Simulation summary

r2SCAN-D4/SMD//B3LYP-D4 predicts that the aqueous cleavage of the Si-O bond of Si(OH)3-OSiH3 (a cluster model of SiO2) by HF with H3PO4 (3 further explicit waters, etchant at 1 mol/L, its parts already together, associative path) (remark: this method missed its lab check) has a Gibbs energy of the second intermediate relative to the separated reactants (adduct, 25 °C) of 24.1 kJ/mol.

ωB97M-V/C-PCM//B3LYP-D4 predicts that the aqueous cleavage of the Si-O bond of Si-OH at a corner of the cage Si4O6, whose other corners bear H (a cluster model of SiO2) by water (helped by H3PO4) (3 additional explicit water molecules, 1 M etchant, associative mechanism) (remark: this method missed its lab check; a structure keeps a stray imaginary mode) has a Gibbs energy of the second intermediate relative to the separated reactants (adduct, 25 °C) of 65.8 kJ/mol.

ωB97M-V/C-PCM//B3LYP-D4 predicts that Ga-As bond breaking by HBr(aq) in GaAs modeled as a Ga(OH)2(H2O)-AsH2 cluster (3 more waters included explicitly, 1 mol dm⁻³ etchant with its components already associated, metal first takes up the new ligand) (remark: this method missed its lab check; includes the metal's uptake of water; the metal may hold too few waters) has a Gibbs energy of the second intermediate relative to the separated reactants (with the bond whole and a new group other than water on the metal, 25 °C) of -13.6 kJ/mol.